Computed values

- RbMgAs (P-6m2, No. 187): r²SCAN E_form -0.68 eV/atom